Calculated properties

formula, space group, system, lab value, functional, remark, calculated energy band gap [eV]
rhombohedral LaZrAs2, "R-3m, no. 166", -, -, DFT-r2SCAN, -, 0.00
orthorhombic Pd2CdIn5, "Amm2, no. 38", P = 2 GPa, -, MGGAC, -, 0.00
tetragonal FeMoS4Cl, "P4/nmm, no. 129", -, -, TASK, -, 0.00
trigonal Ge3Sn8C, "P3m1, no. 156", "+3% equibiaxial strain in (0001), other strain components zero", -, DFT-r2SCAN, -, 0.00
orthorhombic Ir2Ni, "Cmcm, no. 63", -, -, DFT-HSE06, -, 0.00
orthorhombic ordered Zr2Al0.5In0.5, "Pmmn, no. 59", -, -, HSE12s, -, 0.00
orthorhombic Co2InAg3Ru4, "Amm2, no. 38", constrained to the Co2InAg3Cu4 lattice, -, r2SCAN+rVV10, -, 0.00
orthorhombic Mg2SiO4, "Cmc21, no. 36", -, "Mg2SiO4 (forsterite, Pnma): band gap 8.4 eV (single crystal)", DFT-HSE06, -, 6.78
tetragonal ordered Ba0.5Sr0.5TiSn2O6, "I4mm, no. 107", +2% equibiaxial strain in (001), -, DFT-r2SCAN, -, 1.65
AgNCO, R3m, -, -, vdW-DF-cx, doubtful: it relaxed to a cell whose proportions differ from the given one's by over 8%, 1.84
InGa3Al3As7, R3m, -, -, DFT-HSE06, -, 1.23
orthorhombic Ag2InSbSe4, "Aem2, no. 39", -, -, DFT-HSE06, -, 1.87